Computed values

| Formula | Space group | Theory | Remark | Calculated electronic band gap [eV] |
|---|---|---|---|---|
| tetragonal Ag$_2$PrSi$_2$ | I4/mmm, No. 139 | r2SCAN | 4f levels left out | 0.00 |
| orthorhombic MgRb$_2$Te$_2$ | Ibam, No. 72 | r2SCAN | - | 2.77 |
| monoclinic ScBi$_3$Se$_6$ | P2$_1$/m, No. 11 | r2SCAN+rVV10 | - | 0.92 |
| tetragonal Au$_2$SrS$_2$ | I4$_1$/amd, No. 141 | r2SCAN | - | 1.96 |
| orthorhombic Zn$_2$AsN$_3$ | Cmc2$_1$, No. 36 | DD-RSH-CAM with spin-orbit coupling | - | 3.48 |
| trigonal Zr$_6$ON | P$\bar{3}$1c, No. 163 | r2SCAN | - | 0.00 |
| monoclinic Sr$_3$UO$_6$ (tristrontium uranate) | P2$_1$/c, No. 14 | HSE06 | - | 4.13 |
| Mg3Te2Se | Cc | r2SCAN+rVV10 | - | 2.95 |
| tetragonal W$_7$Ta | P4/mmm, No. 123 | r2SCAN+rVV10 | - | 0.00 |
| chalcopyrite NaPN2 | I-42d | GW (G₀W₀@r2SCAN) | - | 7.09 |
| orthorhombic Sr$_3$As$_4$ | Fdd2, No. 43 | HSE06 | - | 1.19 |
| monoclinic MgAg$_2$GeS$_4$ | Pc, No. 7 | an optimally tuned hybrid with spin-orbit coupling | - | 3.12 |
| Gd2SiI2 | P-3m1 | HSE06 | - | 0.49 |
| orthorhombic Hg$_2$Tm$_5$Te$_2$ | Cmce, No. 64 | r2SCAN+rVV10 | 4f levels left out | 0.00 |
| hexagonal AlEr$_5$ | P$\bar{6}$2m, No. 189 | r2SCAN+rVV10 | 4f levels left out | 0.00 |
| cubic rubidium hexafluorogermanate | Fm$\bar{3}$m, No. 225 | G0W0 with spin-orbit coupling | - | 11.48 |